CrMo₂Se₂S₄ in No. 160 was studied in r2SCAN+rVV10, where its mean on site force constant (Cr) equals 234 N/m, its mean on site force constant (Mo) equals 404 N/m, its mean on site force constant (Se) equals 149 N/m and its mean on site force constant (S) equals 204 N/m.

EuPS₃ in No. 14 was studied in r2SCAN meta-GGA, where its mean on site force constant (Eu) equals 64 N/m, its mean on site force constant (P) equals 383 N/m and its mean on site force constant (S) equals 144 N/m.

Within r2SCAN+rVV10, CaCl2·6H2O in P321 is found to have a mean on site force constant (Ca) of 121 N/m, a mean on site force constant (O) of 568 N/m, a mean on site force constant (H) of 269 N/m and a mean on site force constant (Cl) of 46 N/m.

Within r2SCAN meta-GGA, ZnIr₂Se₄ in No. 227 is found to have a mean on site force constant (Zn) of 76 N/m, a mean on site force constant (Ir) of 306 N/m and a mean on site force constant (Se) of 191 N/m.

AgCrTe₂ in No. 160 was studied in r2SCAN+rVV10, where its mean on site force constant (Ag) equals 48 N/m, its mean on site force constant (Cr) equals 128 N/m and its mean on site force constant (Te) equals 112 N/m.

Within r2SCAN meta-GGA, BiInO3 in Pna21 is found to have a mean on site force constant (Bi) of 192 N/m, a mean on site force constant (In) of 248 N/m and a mean on site force constant (O) of 147 N/m.

Within r2SCAN meta-GGA, Ni2PtSi4 in R-3m is found to have a mean on site force constant (Ni) of 219 N/m, a mean on site force constant (Pt) of 153 N/m and a mean on site force constant (Si) of 156 N/m.

Within r2SCAN meta-GGA, Cu2S in P43212 is found to have a mean on site force constant (Cu) of 70 N/m and a mean on site force constant (S) of 140 N/m.

Within r2SCAN+rVV10, PaS₂I in No. 59 is found to have a mean on site force constant (Pa) of 224 N/m, a mean on site force constant (S) of 115 N/m and a mean on site force constant (I) of 62 N/m.

AlCr4Se8 in F-43m was studied in r2SCAN meta-GGA, where its mean on site force constant (Al) equals 150 N/m, its mean on site force constant (Cr) equals 136 N/m and its mean on site force constant (Se) equals 120 N/m.

CdCl2-type CoCl2 in R-3m was studied in r2SCAN+U+rVV10, where its mean on site force constant (Co) equals 109 N/m and its mean on site force constant (Cl) equals 87 N/m.

Sr₇CaPd₂O₁₂ in No. 155 was studied in r2SCAN meta-GGA, where its mean on site force constant (Sr) equals 126 N/m, its mean on site force constant (Ca) equals 171 N/m, its mean on site force constant (Pd) equals 546 N/m and its mean on site force constant (O) equals 148 N/m.

Within r2SCAN meta-GGA, Li3CuO3 in P42/mnm is found to have a mean on site force constant (Li) of 87 N/m, a mean on site force constant (Cu) of 425 N/m and a mean on site force constant (O) of 206 N/m.

Zn₂Mn(PO₄)₂ in No. 14 was studied in r2SCAN+U, where its mean on site force constant (Zn) equals 177 N/m, its mean on site force constant (Mn) equals 135 N/m, its mean on site force constant (P) equals 1003 N/m and its mean on site force constant (O) equals 342 N/m.

K₂Zn₂Si₈O₁₉ in No. 5 was studied in r2SCAN meta-GGA, where its mean on site force constant (K) equals 36 N/m, its mean on site force constant (Zn) equals 197 N/m, its mean on site force constant (Si) equals 776 N/m and its mean on site force constant (O) equals 376 N/m.

Within r2SCAN meta-GGA, ScRuSbO₆ in No. 102 is found to have a mean on site force constant (Sc) of 245 N/m, a mean on site force constant (Ru) of 503 N/m, a mean on site force constant (Sb) of 504 N/m and a mean on site force constant (O) of 232 N/m.

C8H5KO4 in Pca21 was studied in r2SCAN+rVV10, where its mean on site force constant (K) equals 43 N/m, its mean on site force constant (H) equals 218 N/m, its mean on site force constant (C) equals 805 N/m and its mean on site force constant (O) equals 444 N/m.

ScF3 in P6/mmm was studied in r2SCAN meta-GGA, where its mean on site force constant (Sc) equals 319 N/m and its mean on site force constant (F) equals 115 N/m.

ordered Ba₀.₈Sr₀.₂F₂ in No. 87 was studied in r2SCAN meta-GGA, where its mean on site force constant (Ba) equals 119 N/m, its mean on site force constant (Sr) equals 108 N/m and its mean on site force constant (F) equals 59 N/m.

Cs2LiNd(BO3)2 in Pbcm was studied in r2SCAN meta-GGA, where its mean on site force constant (Cs) equals 52 N/m, its mean on site force constant (Li) equals 85 N/m, its mean on site force constant (Nd) equals 212 N/m, its mean on site force constant (B) equals 624 N/m and its mean on site force constant (O) equals 289 N/m.

TaNiB₂ in No. 62 was studied in r2SCAN meta-GGA, where its mean on site force constant (Ta) equals 279 N/m, its mean on site force constant (Ni) equals 238 N/m and its mean on site force constant (B) equals 238 N/m.

LiSrSbS₃ in No. 14 was studied in r2SCAN meta-GGA, where its mean on site force constant (Li) equals 24 N/m, its mean on site force constant (Sr) equals 75 N/m, its mean on site force constant (Sb) equals 166 N/m and its mean on site force constant (S) equals 93 N/m.

Sn₅Se₇ in No. 12 was studied in r2SCAN+rVV10, where its mean on site force constant (Sn) equals 87 N/m and its mean on site force constant (Se) equals 77 N/m.

Within r2SCAN meta-GGA, GdCuS2 in P21/c is found to have a mean on site force constant (Gd) of 119 N/m, a mean on site force constant (Cu) of 64 N/m and a mean on site force constant (S) of 118 N/m.

Sr₂YMn₃O₈ in No. 123 was studied in r2SCAN+U, where its mean on site force constant (Sr) equals 95 N/m, its mean on site force constant (Y) equals 174 N/m, its mean on site force constant (Mn) equals 314 N/m and its mean on site force constant (O) equals 144 N/m.

Within r2SCAN meta-GGA, CoAs₂ in No. 14 is found to have a mean on site force constant (Co) of 242 N/m and a mean on site force constant (As) of 194 N/m.

BaTe2 in I4/mcm was studied in r2SCAN+rVV10, where its mean on site force constant (Ba) equals 61 N/m and its mean on site force constant (Te) equals 74 N/m.

o-Fe₃B was studied in r2SCAN meta-GGA, where its mean on site force constant (Fe) equals 195 N/m and its mean on site force constant (B) equals 171 N/m.

Ni₃Mo₂O₈(TeO₃) in No. 12 was studied in r2SCAN+U, where its mean on site force constant (Ni) equals 195 N/m, its mean on site force constant (Mo) equals 786 N/m, its mean on site force constant (Te) equals 484 N/m and its mean on site force constant (O) equals 248 N/m.

Within r2SCAN meta-GGA, Ti₂CN in No. 166 is found to have a mean on site force constant (Ti) of 239 N/m, a mean on site force constant (C) of 272 N/m and a mean on site force constant (N) of 222 N/m.

Ni₃N in No. 182 was studied in r2SCAN meta-GGA, where its mean on site force constant (Ni) equals 159 N/m and its mean on site force constant (N) equals 255 N/m.

MgO in R-3m was studied in r2SCAN meta-GGA, where its mean on site force constant (Mg) equals 189 N/m and its mean on site force constant (O) equals 198 N/m.